Formula & Symmetry & observed & Theory & Result \\
\hline
cubic Mg$_6$SbAsN$_2$ & Fm-3m & - & DFT-r2SCAN & formation energy -0.81 eV per atom \\
PrRhTl4Pb & P4/mmm & - & r2SCAN+rVV10 & crystallographic density D$_x$ 11.75 g/cm3; E$_{compound}$ − E$_{competing}$ phases 33 meV per atom; density of states at the Fermi level 0.51 per eV per atom \\
hexagonal CsLaO$_2$ & P6$_3$/mmc & - & DD-r2SCANH with spin-orbit coupling & calculated band-gap energy 5.29 eV \\
K3CuMo2O8 & C2/c & - & DFT-r2SCAN & formation energy -2.04 eV per atom \\
rhombohedral Hf$_2$C & R-3m & - & DFT-r2SCAN & crystallographic density D$_x$ 12.50 g/cm3; E$_{compound}$ − E$_{competing}$ phases 38 meV per atom; cohesive energy per atom 7.52 eV per atom; density of states at the Fermi level 0.65 per eV per atom \\
orthorhombic KSrSb & Pnma & - & r2SCAN+rVV10 & shear modulus 11.1 GPa; Young's modulus (Y) 28.5 GPa \\
Cs2GaIBr6 & C2/c & - & r2SCAN+rVV10 & calculated E$_g$^dir 2.83 eV \\
Ca3PN & R-3c & - & DFT-r2SCAN & electronic contribution to the dielectric constant 6.82; wavenumber of the lowest optical phonon at the Γ point -14 cm⁻¹; highest Γ-point phonon frequency including LO–TO splitting 495 cm⁻¹ \\
trigonal ScSiTe & P-3m1 & - & DFT-r2SCAN & total magnetic moment per atom 0.00 Bohr magnetons per atom \\
monoclinic La$_{10}$Dy$_2$Al$_3$Sn & Pm & - & DFT-r2SCAN & cell volume per atom 30.5 Å^3/atom \\
tetragonal CaIrN & P4/mmm & - & r2SCAN+rVV10 & transparency bandwidth above the lowest plasmon energy 0.00 eV; spectral width of the hyperbolic region 0.00 eV; chroma C* 4; CIELAB lightness 79; a* (+ red, − green) 1; b* (yellowness/blueness) 3 \\
K2BaCl4 & I4/mmm & - & DFT-HSE06 & calculated E$_g$^dir 6.56 eV \\
trigonal Al$_2$Sn$_4$O$_7$ & P-3m1 & - & DFT-r2SCAN & calculated band-gap energy 1.54 eV \\
hexagonal BaTlP & P6$_3$/mmc & - & r2SCAN+rVV10 & crystallographic density D$_x$ 6.93 g/cm3; E$_{compound}$ − E$_{competing}$ phases 156 meV per atom; cohesive energy per atom 3.38 eV per atom; density of states at the Fermi level 0.09 per eV per atom \\
trigonal In$_3$NbMoS$_4$ & P3m1 & - & vdW-DF3-opt2 & cell volume per atom 21.2 Å^3/atom \\
hexagonal KGaGe & P6$_3$/mmc & - & DFT-PBE & total magnetic moment per atom 0.00 Bohr magnetons per atom \\
Al2BP2O8(PO4) & I-4 & - & DFT-r2SCAN & cell volume per atom 13.1 Å^3/atom \\
cubic LiPd$_2$In & Fm-3m & - & DFT-r2SCAN & crystallographic density D$_x$ 8.95 g/cm3; E$_{compound}$ − E$_{competing}$ phases 12 meV per atom; cohesive energy per atom 3.67 eV per atom; density of states at the Fermi level 0.39 per eV per atom \\
InSiP2N5 & P212121 & - & DFT-r2SCAN & total magnetic moment per atom 0.00 Bohr magnetons per atom \\
HgAl2Te4 & I-4 & - & r2SCAN+rVV10 & orientation-averaged dn/dp 23.28 10⁻³ per GPa; highest photoelastic stress coefficient 42.28 per TPa; max. AOFM for longitudinal acoustic waves 32.95 10⁻¹⁵ s³/kg; maximum n⁷p²/(ρv) for Brillouin scattering 830 10⁻⁹ m² s/kg \\
tetragonal barium thioaluminate (BaAl$_2$S$_4$) & I422 & - & DFT-r2SCAN & average sound velocity v$_m$ 2.95 km/s; maximum sound velocity over all directions 6.10 km/s; slowest speed of sound in any crystal direction 2.17 km/s; longitudinal acoustic impedance of the polycrystalline aggregate 13.8 MRayl; Cahill–Watson–Pohl κ$_L$,min at T = 300 K 0.60 W m-1 K-1 \\
Hg4ScF5 & Cmmm & - & an independent-particle absorption spectrum (r2SCAN, shifted to HSE06's gap) & independent-particle electronic dielectric constant 6.09; calculated absorption onset relative to the band gap 1.36 eV \\
monoclinic HgCd$_3$Te$_2$Se$_2$ & C2/m & - & DFT-r2SCAN & cell volume per atom 31.1 Å^3/atom \\
rhombohedral zinc indium selenide (ZnIn$_2$Se$_4$) & R3m & ZnIn2Se4 (defect chalcopyrite, I-4): band gap = 1.82 eV (photoelectric) & DFT-HSE06 & calculated band-gap energy 0.73 eV \\